| Formula | Space group | Case | Theory | Remark | Activation energy for migration along [010] neglecting zero-point energy [eV] | Energy barrier for [010] diffusion with zero-point vibrational energy from r2SCAN [eV] |
|---|---|---|---|---|---|---|
| IrSi | No. 62 | H_{i} migration | r2SCAN+rVV10 on rescaled r2SCAN geometries | not checked against measurements | 0.41 | 0.42 |